Calculated properties

a-SiO2 with OH (reconstructed) + 5.5 HF nm⁻², recoil ejection of SiF3 from the surface, SiF3 with 2 Si-O bonds to the surface given 23.74 eV of translational energy straight out along the normal, its Si starting 1.77 Å under the highest atom, single run in a 1.45 nm² cell at 0 K; r²SCAN molecular dynamics (remark: a learned potential made the glass); normal translational energy of SiF3 at t = 69.27 fs 4.72 eV; normal translational energy of SiF3 at t = 84.94 fs 4.28 eV; normal translational energy of SiF3 at t = 101.28 fs 4.32 eV; normal translational energy of SiF3 at t = 117.78 fs 4.47 eV